Q: What does PBE+D3(BJ) give for TiReS₄ (P-6m2) (at p = 2 GPa)?
A: The net magnetization is 0.08 μB per atom.

Q: What does MACE-MPA-0 (machine-learned potential) give for Hf₃ZrO₈ (Pmm2)?
A: The configurational energy (I-42m ordering taken as zero) is -0.198 meV atom⁻¹.